Crystal & System & Functional & Remark & ⁷¹Ga C_Q magnitude averaged over all sites [MHz] & Mean absolute ⁷¹Ga C_Q of the 22 GaO4 sites [MHz] \\
\hline
amorphous InGaZnO4 of low density (5.53 g/cm³) & 24 Ga atoms, defect-free, quenched sample 4 & LAK on r²SCAN geometries & such values missed their lab check; a learned potential made the glass & 14.5 & 15.2 \\